Calculated properties

Formula & Symmetry & Theory & V/N [Å^3/atom] \\
\hline
cubic MgHfPd2 & Fm-3m & DFT-LDA & 16.2 \\